## Ag2ZnSnS4 in I-42m
DFT-PBEsol results
E_f: -0.4 eV atom⁻¹

## As₂Sb₂SeTe₅ in R3m
optB88-vdW results
remark: doubtful: it includes the strain energy of another functional's geometry
E_f: -0.1 eV atom⁻¹